First-principles data

| Compound | Space group | Case | Theory | Remark | Result |
|---|---|---|---|---|---|
| wurtzite BeSe | P63mc | interstitial Se, in the growth that favours it most | r2SCAN with HSE06 band edges | further charges may be stable | defect formation energy with EF halfway between the VBM and CBM 4.05 eV |
| ZnIn2Te3Se | P1, triclinic | vacancy on the tellurium sublattice, 1a (0.64, 0.14, 0.26), allowed μi giving the lowest defect ΔHf | r2SCAN+rVV10 with HSE06 band edges | - | defect formation energy with EF halfway between the VBM and CBM 1.60 eV |
| ordered CdSe0.25S0.75 | R3m, rhombohedral | nitrogen substituting for selenium | r2SCAN+rVV10 with HSE06 band edges | further charges may be stable | acceptor level (0/1-) above Ev 0.53 eV; acceptor level (0/1-) below Ec 1.18 eV |
| ordered AlSb0.5As0.5 | I-42d, tetragonal | vacancy on the aluminum sublattice | r2SCAN+rVV10 with HSE06 band edges | further charges may be stable | no. of unpaired e⁻ (charge +1) 0.00; no. of unpaired e⁻ (charge 0) 3; no. of unpaired e⁻ (charge -1) 2; no. of unpaired e⁻ (charge -2) 1; no. of unpaired e⁻ (charge -3) 0.00 |